DFT results

With r2SCAN, we obtain for LaPtInGa2 in P4/nmm a D(E_F) with spin-orbit interaction of 0.38 per eV per atom. Calculations on Ca2Ni4SnSb3 in P-4m2 with r2SCAN yield a D(E_F) with spin-orbit interaction of 0.51 per eV per atom. Calculations on Mg8Sb in I4/mmm with r2SCAN yield a D(E_F) with spin-orbit interaction of 0.40 per eV per atom. With r2SCAN, we obtain for NdAu2Si2 in I4/mmm a D(E_F) with spin-orbit interaction of 0.24 per eV per atom. With r2SCAN, we obtain for Ba2GaSn3 in Pmm2 a D(E_F) with spin-orbit interaction of 0.56 per eV per atom. Calculations on Hf4Ni3Cu in Pmm2 with r2SCAN yield a D(E_F) with spin-orbit interaction of 0.60 per eV per atom and a cohesion energy calculated with SO coupling of 5.62 eV/atom. With r2SCAN, we obtain for LaRh2GaSn in P4/nmm a D(E_F) with spin-orbit interaction of 0.77 per eV per atom. Calculations on CaZnBi in C2/m with r2SCAN+rVV10 yield a D(E_F) with spin-orbit interaction of 0.05 per eV per atom. With r2SCAN, we obtain for ScWFe in Imma a D(E_F) with spin-orbit interaction of 0.72 per eV per atom and a cohesion energy calculated with SO coupling of 5.35 eV/atom. Calculations on Sr2Pt6SiP in R-3m with r2SCAN yield a D(E_F) with spin-orbit interaction of 0.37 per eV per atom. With r2SCAN, we obtain for ZnZrTe2 in Amm2 a D(E_F) with spin-orbit interaction of 0.13 per eV per atom. With r2SCAN, we obtain for HfZrZn17 in R3m a D(E_F) with spin-orbit interaction of 0.22 per eV per atom and a cohesion energy calculated with SO coupling of 2.08 eV/atom. With r2SCAN, we obtain for MnNi3Pt4 in Pmma a D(E_F) with spin-orbit interaction of 0.83 per eV per atom and a cohesion energy calculated with SO coupling of 4.93 eV/atom. With r2SCAN, we obtain for FePt3O8 in P63mc a D(E_F) with spin-orbit interaction of 0.20 per eV per atom and a cohesion energy calculated with SO coupling of 4.32 eV/atom. Calculations on Ti3Ir in Fm-3m with r2SCAN yield a D(E_F) with spin-orbit interaction of 0.54 per eV per atom and a cohesion energy calculated with SO coupling of 5.71 eV/atom. Calculations on Sc4AuZnGa2 in R-3m with r2SCAN yield a D(E_F) with spin-orbit interaction of 0.58 per eV per atom. With r2SCAN, we obtain for VRhPt in Cmcm a D(E_F) with spin-orbit interaction of 0.77 per eV per atom and a cohesion energy calculated with SO coupling of 5.54 eV/atom. With r2SCAN, we obtain for cubic inverse Heusler Mn2RhSn in F-43m a D(E_F) with spin-orbit interaction of 0.39 per eV per atom. Calculations on YAuTe2 in Imm2 with r2SCAN+rVV10 yield a D(E_F) with spin-orbit interaction of 0.17 per eV per atom. With r2SCAN, we obtain for TiTa2W in Fm-3m a D(E_F) with spin-orbit interaction of 1.12 per eV per atom and a cohesion energy calculated with SO coupling of 6.84 eV/atom. With r2SCAN, we obtain for Mg2ZnSn in Fm-3m a D(E_F) with spin-orbit interaction of 0.25 per eV per atom. Calculations on Ni5SnSb in P4/mmm with r2SCAN yield a D(E_F) with spin-orbit interaction of 0.50 per eV per atom. Calculations on Mn2Pt5Ge in Pbam with r2SCAN yield a D(E_F) with spin-orbit interaction of 0.16 per eV per atom. Calculations on K3Ac2CdO6 in C2/m with r2SCAN yield a D(E_F) with spin-orbit interaction of 0.31 per eV per atom. With r2SCAN, we obtain for Ca2IrGe2 in C2/m a D(E_F) with spin-orbit interaction of 0.35 per eV per atom. Calculations on Ta2MnPt9 in P4/mmm with r2SCAN yield a D(E_F) with spin-orbit interaction of 0.09 per eV per atom and a cohesion energy calculated with SO coupling of 6.06 eV/atom. Calculations on Ca4BiSbN in I4mm with r2SCAN+rVV10 yield a D(E_F) with spin-orbit interaction of 0.44 per eV per atom. Calculations on Sr2In2Bi3 in C2/m with r2SCAN+rVV10 yield a D(E_F) with spin-orbit interaction of 0.22 per eV per atom. With r2SCAN, we obtain for LaMgIr2Ga2 in P-3m1 a D(E_F) with spin-orbit interaction of 0.34 per eV per atom. Calculations on La2Pt4AuSn3 in P-4m2 with r2SCAN yield a D(E_F) with spin-orbit interaction of 0.50 per eV per atom. With r2SCAN+rVV10, we obtain for MnNb3Te6 in P6322 a D(E_F) with spin-orbit interaction of 0.44 per eV per atom. With r2SCAN, we obtain for Pd16SbP5 in P-1 a D(E_F) with spin-orbit interaction of 0.39 per eV per atom.